Simulation summary

Calculations on tricarbonyl(trimethylenemethane)ruthenium adsorbed on a full inhibitor layer of acetylacetone (enol) (bound by Hacac + OH* → C5H7O2* + H2O; 2.5 per nm²) on disordered RuO2 layer on Ru(0001), with 3.8 OH per nm² (a model of ruthenium's native oxide) (A = 1.57 nm² per cell) with r²SCAN+rVV10 (remark: one patch of a glass that a learned potential made) yield a shortest distance from the molecule's H to an inhibitor's O of 2.40 Å, a height of the precursor's Ru above the undisturbed layer's top heavy atom of -0.5 Å and a net Bader charge of the adsorbed molecule of -0.02 e.